DFT results

C9H15N3O6S (P-1, #2) by r2SCAN+rVV10 => shortest C–S bond length 1.73 Å
Au1 Cl12 Mn5 (C2/m, #12) by r2SCAN+U+rVV10 => shortest Au–Cl bond length 2.42 Å, shortest Mn–Cl bond length 2.49 Å
Y4Sc3Rh2 (C2/m) by r2SCAN meta-GGA => shortest Sc–Rh bond length 2.63 Å, shortest Y–Rh bond length 2.80 Å, shortest Y–Sc bond length 3.40 Å
Ca4Pd3Zn (Pmm2) by r2SCAN meta-GGA => shortest Pd–Zn bond length 2.55 Å, nearest-neighbour spacing d(Pd–Pd) 2.76 Å, shortest Ca–Pd bond length 2.95 Å